Si(100)-(2×1), with one H on each dimer atom, etch step (*Si)2(*SiH)Si• + SF6(g) → (*Si)2(*SiH)SiF + SF5(g) (the dangling bond taking F from SF6), 1.18 nm² cell | transition-state theory on HSE06-D3(BJ)//r2SCAN+rVV10 (remark: this method missed its lab check on barriers; semilocal DFT tends to lower or remove radicals' barriers) | log10 of the elementary-step rate per free surface site in s⁻¹ from the gas at p = 1 Torr and T = 25 °C: -2.5 | log10 of the elementary-step rate per free surface site in s⁻¹ from the gas at p = 1 Torr and T = 250 °C: 0.2 | log10 of the elementary-step rate per free surface site in s⁻¹ from the gas at p = 1 Torr and T = 600 °C: 1.9 | decadic logarithm of the barrier-crossing rate constant in s⁻¹ from the adsorbed state at 25 °C: 4.4 | decadic logarithm of the barrier-crossing rate constant in s⁻¹ from the adsorbed state at 250 °C: 8.3 | decadic logarithm of the barrier-crossing rate constant in s⁻¹ from the adsorbed state at 600 °C: 10.5
Ge(100)-(2×1):I with one I on each dimer atom, etch step (*Ge)2(*GeI)GeI + HF(g) → (*Ge)2(*GeI)GeF + HI(g) (HF replacing I), 1.28 nm² cell | transition-state theory on HSE06-D3(BJ)//r2SCAN+rVV10 with a ωB97M-V cluster correction (remark: r2SCAN+rVV10 missed its lab check on barriers) | log10 of the gas-surface reaction rate per open site in s⁻¹ at 1 Torr and 25 °C, gas phase as the initial state: -17.3 | log10 of the gas-surface reaction rate per open site in s⁻¹ at 1 Torr and 250 °C, gas phase as the initial state: -8.5 | log10 of the gas-surface reaction rate per open site in s⁻¹ at 1 Torr and 600 °C, gas phase as the initial state: -3.8 | common logarithm of the elementary-step rate constant in s⁻¹ at 25 °C, referenced to the adsorbed state: -11.2 | common logarithm of the elementary-step rate constant in s⁻¹ at 250 °C, referenced to the adsorbed state: -1.5
α-cristobalite SiO2(101) with 4.9 NH2 per nm², etch step (*O)SiF3 + HCl(g) → *OH + SiClF3(g) (HCl breaking the last Si-O back bond; once the site has reacted with 2 HF), 1.63 nm² cell | transition-state theory on HSE06-D3(BJ)//r2SCAN+rVV10 with a ωB97M-V cluster correction (remark: r2SCAN+rVV10 missed its lab check on barriers; a higher saddle may lie on the way; the surface is metastable, as it has a lower form) | log10 of the elementary-step rate per free surface site in s⁻¹ from the gas at p = 1 Torr and T = 250 °C: -8.3 | log10 of the elementary-step rate per free surface site in s⁻¹ from the gas at p = 1 Torr and T = 600 °C: -4.1
TaN(0001) (θ phase), NH-terminated with every next-layer N site filled by NH, reaction N-H* + MoO2Cl2 → N-MoO2Cl* + HCl (first ligand exchange), 0.89 nm² cell | transition-state theory on RPBE//r2SCAN+rVV10 (remark: r2SCAN+rVV10 missed its lab check on barriers; a higher saddle may lie on the way; a lower path may exist; its electronic state is in doubt) | common logarithm of the barrier-crossing frequency per free site, in s⁻¹, from the gas at 1 Torr and 100 °C: -22.4 | common logarithm of the barrier-crossing frequency per free site, in s⁻¹, from the gas at 1 Torr and 200 °C: -17.7 | common logarithm of the barrier-crossing frequency per free site, in s⁻¹, from the gas at 1 Torr and 300 °C: -14.5 | common logarithm of the barrier-crossing frequency per free site, in s⁻¹, from the gas at 1 Torr and 400 °C: -12.3
GaN(10-10) with every surface Ga capped by one NH2 and every surface N by one H, reaction N-H* + WF6 → N-WF5* + HF (first ligand exchange), 0.99 nm² cell | transition-state theory on rev-vdW-DF2//r2SCAN+rVV10 (remark: r2SCAN+rVV10 missed its lab check on barriers; other bonds change too) | common logarithm of the reaction rate in s⁻¹ per open site under 1 Torr of reactant gas at 400 °C: 3.9 | decadic logarithm of the unimolecular rate constant (s⁻¹) for reaction of the adsorbed complex at 100 °C: 3.1 | decadic logarithm of the unimolecular rate constant (s⁻¹) for reaction of the adsorbed complex at 200 °C: 5.2 | decadic logarithm of the unimolecular rate constant (s⁻¹) for reaction of the adsorbed complex at 300 °C: 6.6 | decadic logarithm of the unimolecular rate constant (s⁻¹) for reaction of the adsorbed complex at 400 °C: 7.6
InN(0001) with H background coverage around the reaction site, reaction GeH4(g) + NH2* → NH(GeH3)* + H2(g) (exchange with a surface group; the two bonds swap partners) at a surface In atom, H on three top atoms in four, a neighbouring In bears H, 1.30 nm² cell | transition-state theory on RPBE//r2SCAN+rVV10 (remark: not checked against measurements; a lower path may exist; the saddle may be that of another motion; the surface rearranged as it relaxed) | common logarithm of the barrier-crossing frequency per free site, in s⁻¹, from the gas at 1 Torr and 400 °C: -3.5 | common logarithm of the barrier-crossing frequency per free site, in s⁻¹, from the gas at 1 Torr and 550 °C: -2.1 | common logarithm of the barrier-crossing frequency per free site, in s⁻¹, from the gas at 1 Torr and 700 °C: -1.0 | log₁₀ of the first-order rate constant for crossing the barrier from an intermediate, in s⁻¹, at 400 °C: 4.5 | log₁₀ of the first-order rate constant for crossing the barrier from an intermediate, in s⁻¹, at 550 °C: 6.1
2×1-reconstructed Si0.5Ge0.5(100) surface, one Cl per dimer atom, etch step H(g) → H (on the site's own Ge), with the surface's Ge-Si and Ge-Cl parted, and Si-Cl formed (the first reaction of H• near the Ge-Si back bond of (*Si)GeCl3; once the site has reacted with 2 Cl2), at a site where one Ge atom starts bonded to Cl at 2.17, Cl at 2.17, Cl at 2.17, Si at 2.52 Å, 1.22 nm² cell | transition-state theory on HSE06-D3(BJ)//r2SCAN+rVV10 with a ωB97M-V cluster correction (remark: r2SCAN+rVV10 missed its lab check on barriers; another bond may react more easily; includes the strain of a crowded layer; one random arrangement of the alloy; semilocal DFT tends to lower or remove radicals' barriers; the path was followed in a higher electronic state) | log10 of the gas-surface reaction rate per open site in s⁻¹ at 1 Torr and 25 °C, gas phase as the initial state: -3.3 | log10 of the gas-surface reaction rate per open site in s⁻¹ at 1 Torr and 250 °C, gas phase as the initial state: 0.3 | log10 of the gas-surface reaction rate per open site in s⁻¹ at 1 Torr and 600 °C, gas phase as the initial state: 2.2
clean AlN(0001) (2×2) Al-adatom surface, reaction NH2N(CH3)2(g) → NH2* + N(CH3)2* (dissociative adsorption; NH2 goes to the Al rest atom and N(CH3)2 to the Al adatom) at an adatom and the nearest rest atom (bare Al and bare Al), 1.00 nm² cell | transition-state theory on HSE06-D3(BJ)//r2SCAN+rVV10 (remark: r2SCAN+rVV10 missed its lab check on barriers) | common logarithm of the reaction rate in s⁻¹ per open site under 1 Torr of reactant gas at 1600 °C: 4.5 | decadic logarithm of the unimolecular rate constant (s⁻¹) for reaction of the adsorbed complex at 1100 °C: 10.8 | decadic logarithm of the unimolecular rate constant (s⁻¹) for reaction of the adsorbed complex at 1350 °C: 11.2 | decadic logarithm of the unimolecular rate constant (s⁻¹) for reaction of the adsorbed complex at 1600 °C: 11.5
bare InP(110), reaction NH3 → NH2* + H* (dissociative adsorption), 1.47 nm² cell | transition-state theory on RPBE//r2SCAN+rVV10 (remark: r2SCAN+rVV10 missed its lab check on barriers) | common logarithm of the barrier-crossing frequency per free site, in s⁻¹, from the gas at 1 Torr and 300 °C: -8.5 | common logarithm of the barrier-crossing frequency per free site, in s⁻¹, from the gas at 1 Torr and 400 °C: -6.9 | log k (base 10, s⁻¹) referenced to the adsorbed state, T = 100 °C: -12.1 | log k (base 10, s⁻¹) referenced to the adsorbed state, T = 200 °C: -7.0 | log k (base 10, s⁻¹) referenced to the adsorbed state, T = 300 °C: -3.6 | log k (base 10, s⁻¹) referenced to the adsorbed state, T = 400 °C: -1.2
H-covered 4H-SiC(11-20), reaction SiH2Cl2(g) + H* → SiH2Cl* + HCl(g) (exchange with a surface group; the molecule's Si atom gives one of its own H atoms to the leaving group, and takes the surface's) at a surface Si atom, 1.07 nm² cell | transition-state theory on HSE06-D3(BJ)//r2SCAN+rVV10 with a ωB97M-V cluster correction (remark: not checked against measurements; a lower path may exist) | common logarithm of the reaction rate in s⁻¹ per open site under 1 Torr of reactant gas at 1100 °C: -5.7 | common logarithm of the reaction rate in s⁻¹ per open site under 1 Torr of reactant gas at 1350 °C: -4.2 | common logarithm of the reaction rate in s⁻¹ per open site under 1 Torr of reactant gas at 1600 °C: -3.0 | decadic logarithm of the unimolecular rate constant (s⁻¹) for reaction of the adsorbed complex at 1100 °C: 3.3
fluorinated monoclinic ZrO2(-111), with 18.0 F per nm², ligand transfer F* + NbCl5 → Cl* + NbFCl4, which hands Cl to a top Zr atom (originally bonded to 5 F and 3 O), 1.33 nm² cell | transition-state theory on HSE06-D3(BJ)//r2SCAN+rVV10 (remark: r2SCAN+rVV10 missed its lab check on barriers; a higher saddle may lie on the way; the products lie above the transition state; the starting site has a lower form; the surface is metastable, as it has a lower form) | log10 of the gas-surface reaction rate per open site in s⁻¹ at 1 Torr and 150 °C, gas phase as the initial state: 3.9 | log10 of the gas-surface reaction rate per open site in s⁻¹ at 1 Torr and 250 °C, gas phase as the initial state: 3.1 | log10 of the gas-surface reaction rate per open site in s⁻¹ at 1 Torr and 350 °C, gas phase as the initial state: 2.5 | common logarithm of the elementary-step rate constant in s⁻¹ at 150 °C, referenced to the adsorbed state: 6.0 | common logarithm of the elementary-step rate constant in s⁻¹ at 250 °C, referenced to the adsorbed state: 7.1 | common logarithm of the elementary-step rate constant in s⁻¹ at 350 °C, referenced to the adsorbed state: 7.9
fluorinated rutile SnO2(110), with 4.7 terminal F and 4.7 bridging F per nm², etch step *SnF2 + HCl(g) → *SnF2-Cl + H (on 1 O) (HCl splitting its H-Cl bond), at a site with one Sn that starts bonded to O at 2.02, O at 2.02, O at 2.03, O at 2.03, F at 2.08 and F at 2.08 Å, 1.29 nm² cell | transition-state theory on RPBE//r2SCAN+rVV10 (remark: not checked against measurements; sensitive to the slab's thickness) | log10 of the elementary-step rate per free surface site in s⁻¹ from the gas at p = 1 Torr and T = 25 °C: -28.8 | log10 of the elementary-step rate per free surface site in s⁻¹ from the gas at p = 1 Torr and T = 250 °C: -15.5 | log10 of the elementary-step rate per free surface site in s⁻¹ from the gas at p = 1 Torr and T = 600 °C: -8.4
amorphous Ta2O5 with 4.7 OH/nm², reaction O-Ta(NtBu)(NEt2)2* + H2O → O-Ta(NtBu)(NEt2)(OH)* + HNEt2 (co-reactant's ligand exchange; following O-H* + Ta(NtBu)(NEt2)3 → O-Ta(NtBu)(NEt2)2* + HNEt2; the grafted Ta is bonded to one O of the surface), 1.27 nm² cell | transition-state theory on RPBE//r2SCAN+rVV10 (remark: r2SCAN+rVV10 missed its lab check on barriers; one patch of a glass that a learned potential made; the starting surface has a lower form) | common logarithm of the barrier-crossing frequency per free site, in s⁻¹, from the gas at 1 Torr and 300 °C: 2.9 | common logarithm of the barrier-crossing frequency per free site, in s⁻¹, from the gas at 1 Torr and 400 °C: 2.8 | log k (base 10, s⁻¹) referenced to the adsorbed state, T = 100 °C: 10.6 | log k (base 10, s⁻¹) referenced to the adsorbed state, T = 200 °C: 11.1 | log k (base 10, s⁻¹) referenced to the adsorbed state, T = 300 °C: 11.5 | log k (base 10, s⁻¹) referenced to the adsorbed state, T = 400 °C: 11.7